Simulation summary

PBEsol ΔSCF on r2SCAN+rVV10 geometries run on bare m-HfO2(001) surface, F atom (bonded to C, and to Hf of the surface; F-C 1.48 Å, F-surface Hf 2.35 Å) of intact adsorbed hexafluorobutadiene, coverage 0.95 per nm² (remark: not checked against measurements; the surface is metastable, as it has a lower form; at best metastable, as a reacted form is lower; a bond of the surface opens) finished: F 1s XPS chemical shift with respect to the F atom of gas-phase C4F6 that is bound to C and lies 1.31 Å from its non-hydrogen neighbour = -2.38 eV